DFT results

scalar-relativistic Hartree-Fock run on an isolated pair of neutral Si and Fe atoms, lowest electronic state found, head-on collision, by centre-of-mass energy (remark: not checked against measurements) finished: minimum approach distance at an energy of 1 eV = 1.895 Å, minimum approach distance at an energy of 3 eV = 1.743 Å, minimum approach distance at an energy of 10 eV = 1.467 Å, minimum approach distance at an energy of 30 eV = 1.171 Å, minimum approach distance at an energy of 100 eV = 0.898 Å, minimum approach distance at an energy of 300 eV = 0.676 Å
scalar-relativistic Hartree-Fock run on W + Pb system (two neutral atoms in free space), lowest electronic state found, head-on collision, by centre-of-mass energy (remark: not checked against measurements; lacks spin-orbit coupling, which matters here) finished: minimum approach distance at an energy of 1 eV = 2.402 Å, minimum approach distance at an energy of 3 eV = 2.180 Å, minimum approach distance at an energy of 10 eV = 1.898 Å, minimum approach distance at an energy of 30 eV = 1.622 Å, minimum approach distance at an energy of 100 eV = 1.308 Å
scalar-relativistic CCSD(T) run on Mg + Mn system (two neutral atoms in free space), lowest electronic state found, head-on collision, by centre-of-mass energy (remark: not checked against measurements; less sure, as one determinant describes the pair poorly) finished: minimum approach distance at an energy of 1 eV = 2.423 Å, minimum approach distance at an energy of 3 eV = 2.013 Å, minimum approach distance at an energy of 10 eV = 1.508 Å, minimum approach distance at an energy of 30 eV = 1.176 Å, minimum approach distance at an energy of 100 eV = 0.893 Å
scalar-relativistic ωB97M-V run on an isolated pair of neutral He and Re atoms, lowest electronic state found, head-on collision, by centre-of-mass energy (remark: not checked against measurements) finished: minimum approach distance at an energy of 300 eV = 0.4737 Å, minimum approach distance at an energy of 1000 eV = 0.2991 Å, minimum approach distance at an energy of 3000 eV = 0.1836 Å
scalar-relativistic PBE0 run on an isolated pair of neutral Te and Hg atoms, lowest electronic state found, head-on collision, by centre-of-mass energy (remark: not checked against measurements) finished: minimum approach distance at an energy of 1000 eV = 0.776 Å, minimum approach distance at an energy of 3000 eV = 0.570 Å
scalar-relativistic MP2 run on an isolated pair of neutral S and Os atoms, lowest electronic state found, head-on collision, by centre-of-mass energy (remark: not checked against measurements; lacks spin-orbit coupling, which matters here; far from CCSD(T), as second order isn't enough) finished: minimum approach distance at an energy of 10 eV = 1.431 Å
scalar-relativistic MP2 run on He + Hf system (two neutral atoms in free space), lowest electronic state found, head-on collision, by centre-of-mass energy (remark: not checked against measurements) finished: minimum approach distance at an energy of 300 eV = 0.4666 Å, minimum approach distance at an energy of 1000 eV = 0.2947 Å, minimum approach distance at an energy of 3000 eV = 0.1816 Å
scalar-relativistic ωB97M-V run on H + Ir system (two neutral atoms in free space), lowest electronic state found, head-on collision, by centre-of-mass energy (remark: not checked against measurements; lacks spin-orbit coupling, which matters here) finished: minimum approach distance at an energy of 1 eV = 1.105 Å, minimum approach distance at an energy of 3 eV = 1.044 Å, minimum approach distance at an energy of 10 eV = 0.915 Å, minimum approach distance at an energy of 30 eV = 0.746 Å, minimum approach distance at an energy of 100 eV = 0.544 Å
scalar-relativistic CCSD(T) run on an isolated pair of neutral Be and Mn atoms, lowest electronic state found, head-on collision, by centre-of-mass energy (remark: not checked against measurements) finished: minimum approach distance at an energy of 3000 eV = 0.1709 Å
scalar-relativistic LDA run on an isolated pair of neutral H and As atoms, lowest electronic state found, head-on collision, by centre-of-mass energy (remark: not checked against measurements) finished: minimum approach distance at an energy of 1 eV = 1.054 Å, minimum approach distance at an energy of 3 eV = 0.991 Å, minimum approach distance at an energy of 10 eV = 0.856 Å, minimum approach distance at an energy of 30 eV = 0.676 Å, minimum approach distance at an energy of 100 eV = 0.4533 Å, minimum approach distance at an energy of 300 eV = 0.2918 Å
scalar-relativistic CCSD(T) run on As + I system (two neutral atoms in free space), lowest electronic state found, head-on collision, by centre-of-mass energy (remark: not checked against measurements) finished: minimum approach distance at an energy of 1 eV = 1.985 Å, minimum approach distance at an energy of 3 eV = 1.892 Å, minimum approach distance at an energy of 10 eV = 1.708 Å, minimum approach distance at an energy of 30 eV = 1.473 Å, minimum approach distance at an energy of 100 eV = 1.172 Å, minimum approach distance at an energy of 300 eV = 0.915 Å
scalar-relativistic LDA run on As + Re system (two neutral atoms in free space), lowest electronic state found, head-on collision, by centre-of-mass energy (remark: not checked against measurements; lacks spin-orbit coupling, which matters here) finished: minimum approach distance at an energy of 1 eV = 1.715 Å, minimum approach distance at an energy of 3 eV = 1.668 Å, minimum approach distance at an energy of 10 eV = 1.554 Å, minimum approach distance at an energy of 30 eV = 1.383 Å, minimum approach distance at an energy of 100 eV = 1.131 Å
scalar-relativistic Hartree-Fock run on free pair of neutral tellurium atoms, lowest electronic state found, head-on collision, by centre-of-mass energy (remark: not checked against measurements) finished: minimum approach distance at an energy of 1000 eV = 0.748 Å, minimum approach distance at an energy of 3000 eV = 0.536 Å
scalar-relativistic CCSD(T) run on B + V system (two neutral atoms in free space), lowest electronic state found, head-on collision, by centre-of-mass energy (remark: not checked against measurements) finished: minimum approach distance at an energy of 1 eV = 1.387 Å, minimum approach distance at an energy of 3 eV = 1.282 Å, minimum approach distance at an energy of 10 eV = 1.102 Å, minimum approach distance at an energy of 100 eV = 0.694 Å, minimum approach distance at an energy of 300 eV = 0.497 Å, minimum approach distance at an energy of 1000 eV = 0.3083 Å
scalar-relativistic LDA run on S + Sb system (two neutral atoms in free space), lowest electronic state found, head-on collision, by centre-of-mass energy (remark: not checked against measurements) finished: minimum approach distance at an energy of 1 eV = 1.717 Å, minimum approach distance at an energy of 3 eV = 1.666 Å, minimum approach distance at an energy of 10 eV = 1.540 Å, minimum approach distance at an energy of 30 eV = 1.348 Å, minimum approach distance at an energy of 100 eV = 1.066 Å, minimum approach distance at an energy of 300 eV = 0.812 Å
scalar-relativistic MP2 run on Ba + Hf system (two neutral atoms in free space), lowest electronic state found, head-on collision, by centre-of-mass energy (remark: not checked against measurements) finished: minimum approach distance at an energy of 1000 eV = 0.751 Å